Simulation summary

| Compound | Symmetry | Case | Functional | Remark | Result |
|---|---|---|---|---|---|
| Ho6CoSb2 | P-62m, No. 189 | H at an interstitial site (H_i) | DFT (r2SCAN) | in a cell of 18 atoms | volume that one added H atom takes up 1.6 Å³ |
| MgIn2GeN4 | I-42m | interstitial H | DFT (r2SCAN) | - | volume that one added H atom takes up 9.4 Å³; change of the cell's net moment with one H atom added 0.00 μB |
| FeCaO<sub>2</sub> | P-42<sub>1</sub>m, #113 | interstitial hydrogen atom | r²SCAN+U | - | volume that one added H atom takes up 3.1 Å³ |
| Sn<sub>2</sub>GeSi | I-42d, #122 | interstitial hydrogen atom | DFT (r2SCAN) | - | volume that one added H atom takes up 3.5 Å³; change of the cell's net moment with one H atom added 0.00 μB |
| Cd<sub>5</sub>Te<sub>4</sub>Se | P3m1, #156 | interstitial hydrogen atom | r²SCAN+rVV10 | - | volume that one added H atom takes up 27.7 Å³; change of the cell's net moment with one H atom added 0.00 μB |
| Zr<sub>2</sub>Ba<sub>3</sub>O<sub>7</sub> | I4/mmm, #139 | interstitial hydrogen atom | DFT (r2SCAN) | - | volume that one added H atom takes up 5.7 Å³; change of the cell's net moment with one H atom added 0.00 μB |
| Cu<sub>3</sub>Zr<sub>3</sub>O | Fd-3m, #227 | interstitial hydrogen atom | DFT (r2SCAN) | - | volume that one added H atom takes up 0.7 Å³; change of the cell's net moment with one H atom added 0.00 μB |
| RaMn2P2 | I4/mmm | interstitial H | DFT (r2SCAN) | - | volume that one added H atom takes up 0.1 Å³; change of the cell's net moment with one H atom added 0.00 μB |
| La3Ni4P4O2 | I4/mmm | interstitial H | DFT (r2SCAN) | - | volume that one added H atom takes up -2.3 Å³; change of the cell's net moment with one H atom added 0.00 μB |
| zinc-blende GaSb | F-43m, #216 | interstitial hydrogen atom | r²SCAN+rVV10 | - | volume that one added H atom takes up 21.6 Å³; change of the cell's net moment with one H atom added 0.00 μB |
| hexagonal Mg<sub>3</sub>BN<sub>3</sub> | - | interstitial hydrogen atom | DFT (r2SCAN) | - | volume that one added H atom takes up 4.9 Å³; change of the cell's net moment with one H atom added 0.00 μB |
| CuGe<sub>12</sub>Si<sub>16</sub>P<sub>3</sub> | P1, #1 | interstitial hydrogen atom | DFT (r2SCAN) | - | volume that one added H atom takes up 8.2 Å³; change of the cell's net moment with one H atom added 0.00 μB |
| Zr<sub>3</sub>N<sub>4</sub> | Pnma, #62 | interstitial hydrogen atom | DFT (r2SCAN) | - | volume that one added H atom takes up 3.4 Å³; change of the cell's net moment with one H atom added 0.00 μB |